DFT results

| formula | symmetry | system | functional | result |
|---|---|---|---|---|
| Ce(CO3)F | P-62c | - | r2SCAN+U and HSE06 | wavenumber of the most intense infrared band 1421 cm⁻¹; integrated intensity of the strongest infrared absorption band 2045 km/mol; sum of infrared (IR) band intensities 4891 km/mol; ωLO,max 1572 cm⁻¹ |
| β-Ge2Hg3K2S8 | - | at 300 kelvin | r2SCAN+rVV10 | a-axis lattice thermal conductivity of a single 100 nm grain 0.73 W/(m·K); phonon thermal conductivity in the b direction inside one 100 nm grain 0.48 W/(m·K); lattice thermal conductivity along the c axis within a single 100 nm grain 0.71 W/(m·K) |